Computed values

ordered Ba₄Mg₀.₅Zn₀.₅MnPd₄ [P2/m] / r2SCAN+rVV10 / formation energy: -0.46 eV per atom
Cs₄Li₃MgSbTe₃ [C2/m] / HSE06+D3 / formation energy: -1.11 eV per atom
KBa₇Ir₄Ta₄O₂₄ [P4̄3m] / DFT (r2SCAN) / formation energy: -2.60 eV per atom
Mg₃B₂N₄ [Ccce] / hybrid DFT (HSE06) / formation energy: -0.93 eV per atom
ordered In₀.₅Ga₀.₂₅Al₀.₂₅Sb [I4̄] / hybrid DFT (HSE06) / formation energy: -0.24 eV per atom
W₅Si₆ [I4/mmm] / DFT (r2SCAN) / formation energy: -0.24 eV per atom
cristobalite-type BPO₄ [I4̄] / r2SCAN+rVV10 / formation energy: -2.52 eV per atom
MoTe₂O₇ [P2₁/c] / DFT (r2SCAN) / formation energy: -1.42 eV per atom
Bi₃Sc₃Mo₂Se₁₃ [P312] / HSE06+D3 / formation energy: -1.01 eV per atom
La₃Y₈Cr₄ThN₂₀ [P422] / DFT (r2SCAN) / formation energy: -1.50 eV per atom
PdSi₂ [Pa3̄] / DFT (r2SCAN) / formation energy: 0.04 eV per atom
KPtGa₆ [P4/nmm] / DFT (r2SCAN) / formation energy: -0.36 eV per atom
GaPaO4 [P2/c] / DFT (r2SCAN) / formation energy: -3.08 eV per atom
Mg2FeTi3N6 [C2/m] / DFT (r2SCAN) / formation energy: -1.38 eV per atom
Ni5Zn3GaAs [Amm2], no spin / r2SCAN+rVV10 / formation energy: -0.21 eV per atom
TiAu2Al5 [Pmma] / DFT (r2SCAN) / formation energy: -0.28 eV per atom
Ag [C2/m] / DFT-PBEsol / formation energy: 0.07 eV per atom
Ca20PbHgSn6As6Se18 [P31m] / r2SCAN+rVV10 / formation energy: -1.72 eV per atom
orthorhombic Y₂W₃O₁₂ / DFT (r2SCAN) / formation energy: -2.85 eV per atom; vs expt.: formation enthalpy = -4740 kJ/mol
Bi₂S₃ [R3̄m] / r2SCAN+rVV10 / formation energy: -0.42 eV per atom; vs expt.: Bi2S3 (orthorhombic, Pnma): formation enthalpy = -143.1 kJ/mol (298 K)
KLaCo₃Ge₃ [P4/nmm] / r2SCAN+rVV10 / formation energy: -0.34 eV per atom
Hg₅In₂S₈ [I4̄m2] / r2SCAN+rVV10 / formation energy: -0.38 eV per atom
Zn₃W₃O₈ [P6₃mc] / DFT (r2SCAN) / formation energy: -1.77 eV per atom
NiAlP [F4̄3m] / DFT (r2SCAN) / formation energy: -0.56 eV per atom
CuIn₃P₂Te₂ [P4̄m2] / r2SCAN+rVV10 / formation energy: -0.33 eV per atom
MgHfZr4N6 [R-3m] / DFT (r2SCAN) / formation energy: -1.85 eV per atom
Ho₃Ga₈ [Immm] / r2SCANh / formation energy: -0.61 eV per atom
Sn(SeO3)2 [P-3] / r2SCAN+rVV10 / formation energy: -1.14 eV per atom
KAgAl₃ [I4mm] / DFT (r2SCAN) / formation energy: 0.05 eV per atom
RbTi₂N₃ [Cmc2₁] / r2SCANh / formation energy: -1.38 eV per atom
Li5PbGa3F18 [P321] / r2SCAN+rVV10 / formation energy: -2.85 eV per atom
Ra₂ZnTeO₆ [Fm3̄m] / HSEsol / formation energy: -2.03 eV per atom